Simulation summary

* HfO₂/SiO₂/Si(001) structure with nitridation of the SiO₂ layer, O atom (bonded to 2 Si at 1.61 to 1.64 Å with an angle of 129°; 3.1 Å into the amorphous SiO2 from the Si/SiO2 interface at the channel's lower face) in a stack: HSE (remark: one small model of the interface) IAO-derived net atomic charge q(O) in the ground state -0.91 e
* a-Al₂O₃-coated a-In₃GaZn₂O₈, O atom (bonded to 1 H at 1.02 Å and 2 Al at 1.75 to 1.81 Å; bonded to the added H; 3.6 Å into the amorphous Al2O3 from the interface) at interstitial H (charge +1; 4.1 Å into the amorphous Al2O3 from the interface) in a stack: HSE (remark: one small model of the interface; includes a wider rearrangement of the stack) IAO-derived net atomic charge q(O) in the ground state -0.81 e
* m-HfO₂(001)/a-SiO₂ heterostructure, O atom (bonded to 1 H at 0.96 Å and 2 Hf at 2.05 to 2.25 Å; bonded to the added H; 0.3 Å into the monoclinic HfO2 from the interface) at an O vacancy with added 2 H (charge +2; 0.1 Å into the monoclinic HfO2 from the interface) in a stack: HSE (remark: one small model of the interface) IAO-derived net atomic charge q(O) in the ground state -0.75 e
* Al2O3 on As-terminated In0.5Ga0.5As(001), O atom (bonded to 4 Al at 1.88 to 2.15 Å; 1.8 Å into the amorphous Al2O3 from the interface) in a stack: HSE (remark: one small model of the interface; the alloy is an ordered stand-in) IAO-derived net atomic charge q(O) in the ground state -0.87 e